Calculated properties

When an O vacancy near the interface of amorphous Y2O3 on amorphous SiO2 (4.3 Å into the amorphous Y2O3 from interface 1, at a site bonded to 3 Y) is calculated with TASK (remark: one site in one model; shallow levels aren't counted; a lower structure may be missing), the stable charge state at the a-Y2O3 VBM is 2 e and the charge state of lowest formation energy at the conduction band minimum of amorphous Y2O3 is 0.00 e.